Formula  Space group  Case  Functional  Result
rhombohedral InSc2S  R-3m, no. 166  -  DFT (r2SCAN)  theoretical Eg 0.00 eV
tetragonal YInP2O8  I-4m2, no. 119  -  DFT (r2SCAN)  average on-site IFC (Y) 293 N/m; average on-site IFC (In) 193 N/m; average on-site IFC (P) 987 N/m; average on-site IFC (O) 338 N/m
orthorhombic InY3O6  Cmc2_1, no. 36  valence-band holes  r2SCAN+SOC  Seebeck coefficient α for a doping density of 1e+18/cm³ at 600 K 787 μV K⁻¹; Seebeck coefficient α for a doping density of 1e+19/cm³ at 600 K 588 μV K⁻¹; Seebeck coefficient α for a doping density of 1e+20/cm³ at 600 K 390 μV K⁻¹; Seebeck coefficient α for a doping density of 1e+21/cm³ at 600 K 194 μV K⁻¹
orthorhombic chromium antimonate  Cmmm, no. 65  at 600 K  r2SCAN+U  κL along a 19 W m⁻¹ K⁻¹; lattice thermal conductivity κl in the b direction 15 W m⁻¹ K⁻¹; lattice thermal conductivity along [001] 32 W m⁻¹ K⁻¹